Simulation summary

| formula | symmetry | case | theory | remark | work function [eV] | measured |
|---|---|---|---|---|---|---|
| molybdenum disilicide (MoSi₂) | I4/mmm | (100) facet, axes: 3.2 × 3.2 × 7.9 Å | rev-vdW-DF2 | not checked against measurements | 5.0 | MoSi2 (I4/mmm): work function 4.73 eV |
| dinickel silicide (Ni₂Si) | Pnma | (001) facet, outer planes as cut: Si/Ni/Ni/Si at depths of 0.0/0.4/1.2/1.6 Å, axes: 5.0 × 3.7 × 7.0 Å | rev-vdW-DF2 | not checked against measurements | 5.0 | Ni2Si (Pnma): work function 4.94 eV |